DFT results

TiReSi (space group P-62m), +2% uniaxial strain along [0001] by optB88-vdW => volume 14.7 Å³ per atom
ordered Ge0.5Sn0.5O2 (space group Cmmm), -1.5% uniaxial strain along [010] by rigid-ion Morse (force field) => volume 10.5 Å³ per atom